First-principles data

Compound; Symmetry; System; Method; Result
rock-salt ZrC; Fm-3m; B substituting for C, 1 in 16; HSE03; electronic density of states near the Fermi level (within about 0.4 eV) 0.154 states/eV per atom
Ga₂In₄N₅As; No. 1; neutral nitrogen vacancy (site 4 of 5), supercell of 24 atoms; HSE06; electronic density of states near the Fermi level (within about 0.4 eV) 0.157 states/eV per atom
Fe₂CuInSe₄; No. 121; mercury-for-indium substitution, 1/4 substitution; PBEsol; "electronic density of states near the Fermi level (within about 0.4 eV) 0.672 states/eV per atom; cell spin magnetic moment 0.001 Bohr magnetons; max. atomic spin moment m_s 2.858 Bohr magnetons"
PtLaAs; No. 194; zinc-for-arsenic substitution, 1/12 substitution; HISS; electronic density of states near the Fermi level (within about 0.4 eV) 0.217 states/eV per atom
MoV₃Ta₂; No. 166; neutral nitrogen interstitial, supercell of 24 atoms; r²SCAN+D3(BJ); electronic density of states near the Fermi level (within about 0.4 eV) 0.536 states/eV per atom
Sn₄Au₃Ba₂As; No. 115; neutral gold on the tin site (site 1 of 3), supercell of 30 atoms; r²SCAN+SOC; electronic density of states near the Fermi level (within about 0.4 eV) 0.416 states/eV per atom
NiRhNb; No. 38; titanium-for-niobium substitution (next to 2 Nb, 4 Ni and 6 Rh), Ti doping level: 25%; r²SCAN+rVV10; electronic density of states near the Fermi level (within about 0.4 eV) 0.648 states/eV per atom
NiCo₈Fe; No. 6; -; GAM; "electronic density of states near the Fermi level (within about 0.4 eV) 0.980 states/eV per atom; spin polarization near E_F -73.32 %; max. atomic spin moment m_s 2.692 Bohr magnetons"
AlNi₂Mo; No. 123; manganese-for-molybdenum substitution, 1/8 substitution; N12; "electronic density of states near the Fermi level (within about 0.4 eV) 0.762 states/eV per atom; spin polarization near E_F -3.17 %; cell spin magnetic moment 3.037 Bohr magnetons; max. atomic spin moment m_s 2.878 Bohr magnetons"
MoScCa₂O₆; No. 12; vanadium-for-molybdenum substitution, 1/4 substitution; HSE06; "electronic density of states near the Fermi level (within about 0.4 eV) 0.130 states/eV per atom; spin polarization near E_F 41.14 %; cell spin magnetic moment 3 Bohr magnetons; max. atomic spin moment m_s 0.847 Bohr magnetons"
ordered Hf₀.₈₇₅Ti₀.₁₂₅C; No. 12; scandium-for-hafnium substitution (site 4 of 4), Sc doping level: 14.3%; r²SCAN; electronic density of states near the Fermi level (within about 0.4 eV) 0.195 states/eV per atom
Pd₃Sc₃Mg₂; No. 193; zirconium-for-scandium substitution, 1/12 substitution; PBEsol; electronic density of states near the Fermi level (within about 0.4 eV) 0.742 states/eV per atom
Ir₃Mo₂B₅; No. 44; neutral carbon interstitial, supercell of 50 atoms; rev-vdW-DF2; electronic density of states near the Fermi level (within about 0.4 eV) 0.406 states/eV per atom
Al₂RhRu₂Nb; No. 99; gold-for-ruthenium substitution (8-fold site), 1/8 substitution; mBEEF; electronic density of states near the Fermi level (within about 0.4 eV) 0.452 states/eV per atom
AuCu3Al2; C2/c; Pt substituting for Au, 1 in 8; HSE06; electronic density of states near the Fermi level (within about 0.4 eV) 0.174 states/eV per atom
Ir₅Ta₃; No. 65; -; BEEF-vdW; electronic density of states near the Fermi level (within about 0.4 eV) 0.683 states/eV per atom
NbHfO₄; No. 113; phosphorus-for-oxygen substitution (next to 2 Hf and 1 Nb), 1/16 substitution; r²SCAN; electronic density of states near the Fermi level (within about 0.4 eV) 0.363 states/eV per atom
Ga₂IrZr; No. 63; molybdenum-for-zirconium substitution, 1/8 substitution; r²SCAN; electronic density of states near the Fermi level (within about 0.4 eV) 0.362 states/eV per atom
FeTi₆Ge₂; No. 189; neutral iron on the germanium site, supercell of 27 atoms; HSE06; "electronic density of states near the Fermi level (within about 0.4 eV) 0.645 states/eV per atom; spin polarization near E_F 0.22 %; cell spin magnetic moment 1.178 Bohr magnetons; max. atomic spin moment m_s 3.004 Bohr magnetons"
Rh₂Mg₂Si; No. 127; -; optB88-vdW; electronic density of states near the Fermi level (within about 0.4 eV) 0.402 states/eV per atom
Ti₂Si₃; No. 69; vanadium-for-titanium substitution (11-fold site), 1/12 substitution; r²SCAN+SOC; electronic density of states near the Fermi level (within about 0.4 eV) 0.376 states/eV per atom
Sr2Cu4GeAs3; C222; -; HSE06; electronic density of states near the Fermi level (within about 0.4 eV) 0.250 states/eV per atom
AlTi₅HfC₃; No. 160; -; r²SCAN+SOC; electronic density of states near the Fermi level (within about 0.4 eV) 0.470 states/eV per atom
Al₂Ag₂Ba; No. 139; -; PBEsol; electronic density of states near the Fermi level (within about 0.4 eV) 0.569 states/eV per atom